Computed values

Within transition-state theory on HSE06-D3(BJ)//r2SCAN+rVV10, the reaction O-[C3H9Si]* + Ir(acac)3 → O-Ir(acac)2* + [C3H9Si]acac (Ir(acac)3 = tris(acetylacetonato)iridium) at a full inhibitor layer of (dimethylamino)trimethylsilane (bound by SiMe3(NMe2) + H* → SiC3H9* + C2H7N; 2.8 per nm²) on amorphous SiO2 with 4.1 OH per nm² (1.45 nm² cell, gas at 10 Pa) (remark: not checked against measurements; crowded by its periodic images; from a constrained structure, not a true saddle; one patch of a glass that a learned potential made; the slab has a lower form; with estimated vibrations) is found to have a log10 of the rate constant of the reaction from the adsorbed state in s⁻¹ (250 °C) of -41.8.